At the DD-PBE0 on HSE06 geometries level, the Sc–Ti complex (Sc_Hf–Ti_Hf) in monoclinic HfO2 (charge 0, spin 1/2, about C1 symmetry, nucleus: Sc with 7 O at 2.12 to 2.32 Å, part of the defect, 2.19 Å from the atom with the most spin) (remark: not checked against measurements; a lower, rearranged state exists) shows an e²qQ/h of ⁴⁵Sc of 15.0 MHz.